## monoclinic NbBa2Li3N4 (C2/c), (100)-oriented surface, Li termination above Ba, from the bulk band edges
r²SCAN results
electron affinity χ: -0.14 eV

## KLaTe2 (R-3m), F on Te's site, in the growth that favours it most
r2SCAN+rVV10 with HSE06 band edges results
formation energy for EF in the middle of the band gap: 0.37 eV

## tetragonal Pt8Co (I4/mmm), (110)-oriented surface, 3 Pt termination above CoPt2
r²SCAN results
isotropic surface stress f (tensile positive): 3.1 N/m

## SnSe1.889Te0.111 (P-3m1), random alloy
r2SCAN+rVV10 results
mean separation between nearest-neighbor tin and selenium atoms: 2.72 angstrom
mean separation between nearest-neighbor tin and tellurium atoms: 2.89 angstrom

## quartz-type GaPO4, chlorine on the oxygen site (Cl_O), 6c position, (x, y, z) = (0.13, 0.73, 0.8), growth chemical potentials minimizing the defect's E_form
r2SCAN with HSE06 band edges results
defect formation energy at the valence band maximum (q = +1): -2.36 eV
defect formation energy at the valence band maximum (q = 0): 2.84 eV
defect formation energy at the valence band maximum (q = -1): 7.31 eV

## dolomite (CaMgC2O6), (10-14)-oriented surface, O termination above O and CaMgC2O2
r²SCAN results
ESS − EV (filled surface states): 0.41 eV
isotropic surface stress f (tensile positive): 1.3 N/m

## trigonal Sn2Ag2YLa (P3m1), (10-12)-oriented surface, a half layer of Ag termination above Sn
r²SCAN results
surface energy averaged over both terminations: 1.05 J/m²
mean direction-averaged surface stress (tensile positive): 0.7 N/m

## cotunnite HfO2 (Pnma), oxygen monovacancy (V_O), 4c site (0.48, 0.25, 0.84)
r2SCAN with HSE06 band edges results
remark: further charges may be stable
emission FWHM at 300 K for hole capture in charge state +1: 0.63 eV

## BaAg2MnV2O8 (P-3), (10-10) surface, ending in AgO (out of AgVO2) over VO (out of AgVO2) and O, from the bulk band edges
HSE06 results
electron affinity χ: 2.93 eV

## MgRhF6 (R-3), (01-12) surface, ending in half a plane of F over 2 F and MgRh
r²SCAN results
out-of-plane displacement of outer fluorine atoms (positive away from the slab centre): 0.08 angstrom

## monoclinic Ge2P2S6 (Pc), phosphorus monovacancy (V_P), 2a site (0.83, 0.14, 0.23), most favorable growth conditions for the defect
r2SCAN+rVV10 with HSE06 band edges results
remark: further charges may be stable
formation energy for EF in the middle of the band gap: 1.65 eV

## trigonal Ta2NiBa3O9 (P-3m1), (10-11)-oriented surface, a half layer of NiO2 termination above BaO, from the bulk band edges
r2SCAN+U results
electron affinity χ: 1.66 eV

## monoclinic TaHf5C6 (C2/m), dilute solid solution of copper
r²SCAN results
remark: it replaces C
ΔH_soln (at solute saturation): 2.31 eV
solute-induced volume change: 8.9 Å³ per solute atom

## orthorhombic Bi2Sr2O7 (Imma), fluorine on the oxygen site (F_O), Wyckoff position 8h (0, 0.09, 0.27), chemical potentials set by the host's decomposition phases
r2SCAN with HSE06 band edges results
remark: further charges may be stable
formation energy for EF in the middle of the band gap: -0.54 eV

## alpha-Al2O3, germanium–carbon defect pair (Ge_Al–C_Al)
HSE06 results
binding energy (energy cost of separating the pair) for C_Al^{•} + Ge_Al^{•} -> (C_Al–Ge_Al)^{••}: 0.47 eV
binding energy (energy cost of separating the pair) for C_Al^{×} + Ge_Al^{•} -> (C_Al–Ge_Al)^{•}: 0.81 eV
binding energy (energy cost of separating the pair) for C_Al′ + Ge_Al^{•} -> (C_Al–Ge_Al)^{×}: 1.09 eV

## ferroelectric NbLiO3, boron on the lithium site (B_Li)
r2SCAN with HSE06 band edges results
remark: further charges may be stable
zero-phonon line energy E_ZPL for capture of a hole by the defect with charge +1: 4.14 eV
reorganisation energy λ for hole capture by a centre of charge +1: 0.79 eV
average phonon energy for hole capture in charge state +1: 91 meV
lower bound on the Huang–Rhys factor S for hole capture in charge state +1: 8.7
crossing-point barrier for nonradiative multiphonon hole capture by the center in charge state +1: 3.55 eV
luminescence band maximum for radiative capture of a hole by the defect with charge +1: 3.35 eV